Calculated properties

We ran DFT (r2SCAN) on CaHf3N4 (R-3m) and found that its elastic shear modulus is 161 GPa and its Young's modulus of elasticity is 390 GPa.
When hexagonal TiTaVB$_6$ (P$\bar{6}$m2) is calculated with DFT (r2SCAN), the elastic shear modulus is 243 GPa and the Young's modulus of elasticity is 562 GPa.
We ran DFT (r2SCAN) on cubic Ca$_4$SbTe$_3$ (Pm$\bar{3}$m) and found that its elastic shear modulus is 17 GPa and its Young's modulus of elasticity is 44 GPa.
We ran r2SCAN+rVV10 on Cr3N2 (R-3c) and found that its elastic shear modulus is 106 GPa and its Young's modulus of elasticity is 266 GPa.
When PbY2HfTa2O12 (P2/c) is calculated with DFT (r2SCAN), the elastic shear modulus is 57 GPa and the Young's modulus of elasticity is 147 GPa.
We ran DFT (PBEsol) on hexagonal Ho$_3$Pt$_2$Al$_4$ (P$\bar{6}$2m) and found that its elastic shear modulus is 51 GPa and its Young's modulus of elasticity is 132 GPa.
We ran DFT (r2SCAN) on tetragonal Sc$_5$Cu$_2$Bi (P4/mmm) and found that its elastic shear modulus is 37 GPa and its Young's modulus of elasticity is 94 GPa.
When Cd2GeON2 (Cc) is calculated with DFT (r2SCAN), the elastic shear modulus is 46 GPa and the Young's modulus of elasticity is 124 GPa.